1. short-circuit capacitor model of (001) Hf0.5Zr0.5O2 in the monoclinic P21/c structure, contacted on both sides by TaN(111) with Ta termination, 8 cation planes thick, ordered alloy, clamped to the polar phase's lattice, twofold axis a along the polar phase's long axis, rock-salt TaN strained to fit the film, abrupt single-domain model: r²SCAN+rVV10 (remark: not checked against measurements; an electrode reconstructed in the reference capacitor) total energy referenced to the corresponding polar-phase capacitor -22 meV per formula unit, part of the energy relative to the polar capacitor that comes from the two interfaces and the field 0.12 J/m²